ZrCuGa (space group Pnma), (010) surface, 6.2 Å film / DFT (r2SCAN) / work function Φ: 4.39 eV
Sc4RuCo (space group I422) / MACE-MPA-0 (machine-learned potential) (remark: without LO-TO splitting) / ω_max(Γ): 200 cm⁻¹
Hf2Nb2CN2 (space group No. 44) / DFT (r2SCAN) / lattice parameter a: 4.445 angstrom / unit-cell edge length b: 4.523 angstrom / cell parameter along the c axis: 8.952 angstrom / volumetric mass density: 10.76 g/cm³ / average nearest-neighbor distance: 2.188 angstrom / closest atom–atom distance: 2.124 angstrom
Cd2Zn3SSe4 (space group No. 5), (1 0 0) surface, 4.6 Å film / hybrid DFT (HSE06) / average nearest-neighbor distance: 2.405 angstrom / separation of the film's two opposite outermost atomic planes: 3.623 angstrom / closest atom–atom distance: 2.310 angstrom
HfPd (space group No. 63) / hybrid DFT (HSE06) / mean density of states in a window of roughly ±0.4 eV centred on EF: 0.462 states/eV per atom
Be5Zn5S8Te2 (space group No. 8), neutral Zn-on-Be antisite defect (site 3 of 5), 40-atom cell, from the pure elements / PET-OMAD-S (machine-learned potential) / energy of formation: 0.38 eV
Y2TeS (space group No. 160), Se substituting for Te, 1 in 13 / r2SCAN+SOC (remark: doubtful: the average over energy may be far from the value at the Fermi level itself, and can even change the other way) / mean density of states in a window of roughly ±0.4 eV centred on EF: 0.287 states/eV per atom
Rb2HfCl6 (rubidium hafnium chloride), (10-11)-cut slab, about 12 Å thick ({111} on the underlying cubic axes), with Cs for the outermost Rb / HSE12 / calculated VBM–CBM gap: 6.00 eV